DFT results

- Gd dopant on the Hf site at the 180° (010) domain wall in orthorhombic Pca2_1 HfO₂, unflipped tetragonal distortion, zero polar-layer shift across the wall, q = -1, defect at x = 0, y = 0, z = 0 of the nonpolar parent cell, areal density 1/(53 Å²) on the wall: r2SCAN+rVV10 smallest Gd bond length, most stable domain-wall configuration 2.17 Å, Gd Bader charge at the energetically favored wall site 2.21 e, d_min(Gd) in the preferred domain 2.18 Å, Gd Bader charge in the more stable domain 2.20 e